{"compound": "Ti2B", "space_group": "Fd-3m", "system": "in the unit cell of Ti2C", "method": "LDA", "calculated band gap E_g [eV]": 0.00}